{"formula": "Ca2Ir4Ga3Al", "sg": "P-4m2", "xc": "DFT (r2SCAN)", "a-axis lattice constant [Å]": 4.219, "unit-cell edge length c [Å]": 10.18}
{"formula": "HfTaS₂Se₂", "sg": "P3̄m1, trigonal", "xc": "r2SCAN+D3(BJ)", "a-axis lattice constant [Å]": 3.557, "unit-cell edge length c [Å]": 12.15}
{"formula": "LaRh₆Sn₄", "sg": "P6̄m2, hexagonal", "case": "In-for-Sn substitution (In(Sn)) (9-fold site), 1 in 12", "xc": "DFT (r2SCAN)", "a-axis lattice constant [Å]": 7.580, "unit-cell edge length c [Å]": 4.082, "average bond length at the dopant site (9 nearest neighbors) [Å]": 2.675, "change in cell volume per atom [%]": 0.071}
{"formula": "Y₇RuI₁₂", "sg": "R3̄, rhombohedral", "case": "Lu-for-Y substitution (Lu(Y)) (6-fold site), 1 in 14", "xc": "DFT (r2SCAN)", "a-axis lattice constant [Å]": 15.59, "unit-cell edge length c [Å]": 10.88, "average bond length at the dopant site (6 nearest neighbors) [Å]": 2.984, "change in cell volume per atom [%]": -0.339}